With LAK, we obtain for WNb2O6 (#136) (remark: doubtful: it includes the strain energy of another functional's geometry) a formation energy per atom of -2.55 eV per atom. With DFT-LDA, we obtain for NbScSr2O6 (#38) a formation energy per atom of -3.49 eV per atom. With BLYP, we obtain for ordered TlGaSe0.5Te1.5 (#42) (remark: doubtful: it includes the strain energy of another functional's geometry) a formation energy per atom of -0.42 eV per atom. With DFT-LDA, we obtain for Cu2ScAlO4 (P2/m) a formation energy per atom of -2.44 eV per atom. Calculations on ordered HfS0.5Se0.5Te (#12) with SevenNet-0 (machine-learned potential) yield a formation energy per atom of -1.13 eV per atom. Calculations on PbCsClBr2 (#123) with WC yield a formation energy per atom of -1.58 eV per atom. Calculations on Cu10HfSr (#191) with DFT-LDA (remark: doubtful: it includes the strain energy of another functional's geometry) yield a formation energy per atom of 0.00 eV per atom. With DFT-LDA, we obtain for ordered PdGe0.25Si0.75 (#6) (remark: doubtful: it includes the strain energy of another functional's geometry) a formation energy per atom of -0.56 eV per atom. With r2SCAN+D3(BJ)-ATM, we obtain for Zn2MgCd3O6 (#157) a formation energy per atom of -1.57 eV per atom. With DFT (PBEsol), we obtain for Sc2Y2BN5 (#160) a formation energy per atom of -1.19 eV per atom. With DFT (PBEsol), we obtain for TiBaS2H2 (#25) (remark: doubtful: it includes the strain energy of another functional's geometry) a formation energy per atom of -1.01 eV per atom. Calculations on Al8Co4Hf (#139) with DFT (PBE) yield a formation energy per atom of -0.49 eV per atom. With DFT (PBEsol), we obtain for Al6P5N (#157) a formation energy per atom of -0.66 eV per atom. With DFT-LDA, we obtain for Sn2K2Si2O7 (#164) (remark: doubtful: it includes the strain energy of another functional's geometry) a formation energy per atom of -2.45 eV per atom. With SevenNet-l3i5 (machine-learned potential), we obtain for W3V2Nb (#65) a formation energy per atom of -0.10 eV per atom. With DFT (PBEsol), we obtain for GeAs2S2Te2 (#119) a formation energy per atom of 0.08 eV per atom.